Calculated properties

orthorhombic CdTeO2F2(011) slab [Cmcm, orthorhombic]
functional: DFT-r2SCAN
surface energy: 0.46 J/m2

monoclinic Cd4Zn7CoMo12O48 [C2, monoclinic]
functional: DFT-HSE06
energy of formation: -1.79 eV/atom

tetragonal Tl2BaGeTe4 [I-42m, tetragonal]
functional: DFT-HSE06
theoretical least direct gap: 0.99 eV

NaLiMg3S4 [P3m1]
functional: r²SCAN+rVV10
net moment: 0.00 μB/atom